Relaxed structures from a DFT study of an SnS-type monolayer of SnTe; at +2% strain along the zigzag axis with the other axis held

They can include metastable forms, forms that only their symmetry keeps from distorting, and reference structures, such as a clean host or a free molecule. Many lattices were held, and may come from another functional.

A free-standing sheet (2 Sn and 2 Te atoms), relaxed in r2SCAN+rVV10:
4
Lattice="4.6051 0 0 0 4.5905 0 0 0 18" pbc="T T F"
Te 0.072 0.001 7.513
Sn 2.622 2.294 7.646
Sn 0.318 0 10.396
Te 2.374 2.296 10.528

A free-standing sheet (2 Sn and 2 Te atoms), relaxed in r2SCAN+rVV10:
4
Lattice="4.6051 0 0 0 4.5905 0 0 0 18" pbc="T T F"
Te 0.195 0 7.476
Sn 2.497 2.295 7.644
Sn 0.196 0 10.356
Te 2.498 2.295 10.524

A free-standing sheet (2 Sn and 2 Te atoms), relaxed in r2SCAN+rVV10:
4
Lattice="4.6051 0 0 0 4.5905 0 0 0 18" pbc="T T F"
Te 1.255 0 7.118
Sn 2.786 2.295 8.273
Sn 4.512 0 9.727
Te 1.438 2.295 10.882

A free-standing sheet (2 Sn and 2 Te atoms), relaxed in r2SCAN+rVV10:
4
Lattice="4.6051 0 0 0 4.5905 0 0 0 18" pbc="T T F"
Te 0.195 4.47 7.496
Sn 2.498 2.416 7.621
Sn 0.195 0.121 10.379
Te 2.498 2.174 10.504

A free-standing sheet (2 Sn and 2 Te atoms), relaxed in r2SCAN+rVV10 while held at one point of the path of reversal:
4
Lattice="4.6051 0 0 0 4.5905 0 0 0 18" pbc="T T F"
Te 0.195 4.47 7.513
Sn 2.499 2.413 7.647
Sn 0.194 0.123 10.396
Te 2.498 2.175 10.528

A free-standing sheet (2 Sn and 2 Te atoms), relaxed in r2SCAN:
4
Lattice="4.6895 0 0 0 4.5951 0 0 0 18" pbc="T T F"
Te 0.199 0 7.484
Sn 2.544 2.298 7.639
Sn 0.199 0 10.361
Te 2.544 2.298 10.516

A free-standing sheet (2 Sn and 2 Te atoms), relaxed in r2SCAN:
4
Lattice="4.6895 0 0 0 4.5951 0 0 0 18" pbc="T T F"
Te 0.042 0.001 7.532
Sn 2.701 2.296 7.63
Sn 0.356 0 10.412
Te 2.387 2.298 10.51

A free-standing sheet (2 Sn and 2 Te atoms), relaxed in r2SCAN:
4
Lattice="4.6895 0 0 0 4.5951 0 0 0 18" pbc="T T F"
Te 0.212 0 7.487
Sn 2.441 2.298 7.633
Sn 0.301 0 10.367
Te 2.531 2.298 10.513

A free-standing sheet (2 Sn and 2 Te atoms), relaxed in r2SCAN:
4
Lattice="4.6895 0 0 0 4.5951 0 0 0 18" pbc="T T F"
Te 1.298 0 7.121
Sn 2.824 2.298 8.292
Sn 4.608 0 9.708
Te 1.445 2.298 10.879

A free-standing sheet (2 Sn and 2 Te atoms), relaxed in r2SCAN:
4
Lattice="4.6895 0 0 0 4.5951 0 0 0 18" pbc="T T F"
Te 0.199 4.457 7.508
Sn 2.544 2.436 7.613
Sn 0.199 0.138 10.387
Te 2.544 2.159 10.492

A free-standing sheet (2 Sn and 2 Te atoms), relaxed in r2SCAN while held at one point of the path of reversal:
4
Lattice="4.6895 0 0 0 4.5951 0 0 0 18" pbc="T T F"
Te 0.199 4.457 7.526
Sn 2.544 2.436 7.638
Sn 0.198 0.138 10.404
Te 2.544 2.16 10.516

A free-standing sheet (2 Sn and 2 Te atoms), relaxed in PBEsol:
4
Lattice="4.4731 0 0 0 4.5626 0 0 0 18" pbc="T T F"
Te 0.19 0.053 7.463
Sn 2.425 2.228 7.695
Sn 0.189 4.509 10.347
Te 2.427 2.334 10.578

A free-standing sheet (2 Sn and 2 Te atoms), relaxed in PBEsol:
4
Lattice="4.4731 0 0 0 4.5626 0 0 0 18" pbc="T T F"
Te 0.19 0 7.441
Sn 2.427 2.281 7.677
Sn 0.189 0 10.323
Te 2.426 2.281 10.559

A free-standing sheet (2 Sn and 2 Te atoms), relaxed in PBEsol:
4
Lattice="4.4731 0 0 0 4.5626 0 0 0 18" pbc="T T F"
Te 1.156 0 7.135
Sn 2.734 2.281 8.205
Sn 4.354 0 9.795
Te 1.46 2.281 10.865

A free-standing sheet (2 Sn and 2 Te atoms), relaxed in LDA:
4
Lattice="4.4359 0 0 0 4.5247 0 0 0 18" pbc="T T F"
Te 0.187 0.054 7.478
Sn 2.407 2.208 7.696
Sn 0.188 4.471 10.345
Te 2.406 2.316 10.564

A free-standing sheet (2 Sn and 2 Te atoms), relaxed in LDA:
4
Lattice="4.4359 0 0 0 4.5247 0 0 0 18" pbc="T T F"
Te 0.188 0 7.455
Sn 2.406 2.262 7.678
Sn 0.188 0 10.322
Te 2.406 2.262 10.545

A free-standing sheet (2 Sn and 2 Te atoms), relaxed in LDA:
4
Lattice="4.4359 0 0 0 4.5247 0 0 0 18" pbc="T T F"
Te 1.139 0 7.157
Sn 2.726 2.262 8.198
Sn 4.304 0 9.802
Te 1.455 2.262 10.843
